Computed values

Calculations on Ba2HfOS3 in Immm with r²SCAN yield an orientationally averaged effective hole mass (harmonic average) of 0.665 m0.
With MACE-MPA-0 (machine-learned potential), we obtain for a neutral vanadium antisite on the manganese site in orthorhombic Mn1 Ru1 V6 in Amm2 (32-atom cell, from the pure elements) an energy of formation of 0.3 eV.
With HSE, we obtain for a tetragonal Pt1 Rh4 Ti5(110) slab in P4/mmm (6.1 Å film) a theoretical band-gap energy of 0.0 eV.
When undoped Cu2ZnGeS4 (kesterite, I-4) is measured, the optical gap is 1.85 eV (powder, 298 K, direct-transition Tauc plot, synthesized with 5% sulfur excess, diffuse reflectance). Calculations on a cadmium substitutional on germanium in kesterite-type CZGeS (1 in 4) with r2SCANh yield a theoretical widest gap in the density of states around E$_{F}$ of 1.209 eV and a theoretical HOMO-LUMO gap of 0.000 eV.
Calculations on an orthorhombic Al2 In1 N3(100) slab in Imm2 (9.6 Å film) with optB86b-vdW (remark: doubtful: it includes the strain energy of another functional's geometry) yield a γ$_{surf}$ of 2.1 J/m2.
With BEEF-vdW, we obtain for a neutral yttrium self-interstitial in tetragonal Ga4 Pt3 Ru1 Y2 in P$\bar{4}$m2 (30-atom cell, from the pure elements) (remark: doubtful: it includes the strain energy of another functional's geometry) an energy of formation of 3.2 eV.
With HSE, we obtain for a tetragonal Al1 Cu3 Ni4(100) slab in I4/mmm (3.6 Å film) a work function φ of 4.8 eV.
With GGA-PBEsol, we obtain for a neutral Tl vacancy (site 2 of 2) in FrTl2In in P21/m (32-atom cell) an average outward relaxation of the first-neighbor shell around the defect of -0.254 angstrom and a maximum host-atom displacement Δr$_{max}$ of 1.362 angstrom.
Calculations on orthorhombic Co2 Cu5 Pt2 in Imm2 with r²SCAN (remark: doubtful) yield a density of states within about 0.4 eV of the Fermi energy of 0.623 states/eV per atom.
Calculations on tetragonal Hf3 Mg4 Ni8 Zr1 in I4/mmm with PET-OMat-S (machine-learned potential) yield an enthalpy of formation of -0.3 eV atom⁻¹.
With GGA-PBEsol, we obtain for Ga substituting for Fe (site 1 of 2) in Fe3O4 in Amm2 (1 in 18) (remark: doubtful: the cell isn't fully relaxed) a substitutional energy of -0.9 eV.
With r²SCAN, we obtain for the (10$\bar{1}$0) face of trigonal mercury polonide (HgPo) in P3$_{1}$21 (5.3 Å film) a γ$_{surf}$ of 0.3 J/m2.
With N12, we obtain for orthorhombic Ga2 Mn1 O8 W1 in Cmmm a largest on-site spin moment of 2.587 μ_B.
With r²SCAN, we obtain for tetragonal Al1 Ca1 Ge1 Pt2 in P4/nmm a lattice parameter a of 4.176 angstrom and a c-axis length of 10.65 angstrom.
Calculations on a silver substitutional on nickel (site 1 of 2) in trigonal Co3 Ni2 Pd5 in P3m1 (16.7% Ag) with r²SCAN yield a density of states within about 0.4 eV of the Fermi energy of 1.039 states/eV per atom, a spin polarization around the Fermi energy of -61.78 %, a total magnetization of the cell of 25.96 μ_B and a largest on-site spin moment of 2.176 μ_B.
With GGA-PBEsol, we obtain for a tin substitutional on indium in rhombohedral C1 In1 Sc2 in R$\bar{3}$m (1 in 7) a substitutional energy of -0.6 eV.